Calculated properties

(101)-oriented NiMg2O3 surface (Immm, #71), outermost layer MgO, subsurface NiO / r²SCAN+U / energy of filled surface states above the top of the valence band 0.23 eV / unoccupied surface-state depth (E_c − E_ss) 0.94 eV / half the trace of the surface stress tensor (tensile positive) 1.7 N/m
(010)-oriented Sr2C3 surface (Fdd2, #43), outermost layer Sr, subsurface C / r2SCAN meta-GGA / energy of filled surface states above the top of the valence band 0.24 eV / unoccupied surface-state depth (E_c − E_ss) 0.12 eV / half the trace of the surface stress tensor (tensile positive) 0.3 N/m
(012)-oriented SrGeO3 surface (P21/c, #14), outermost layer O, subsurface 3 O / r2SCAN meta-GGA / energy of filled surface states above the top of the valence band 0.24 eV / half the trace of the surface stress tensor (tensile positive) 0.6 N/m
Sr2NiWO6 (I4/m), (100) surface, ending in O over O / r²SCAN+U / energy of filled surface states above the top of the valence band 0.46 eV / unoccupied surface-state depth (E_c − E_ss) 0.63 eV / half the trace of the surface stress tensor (tensile positive) 0.4 N/m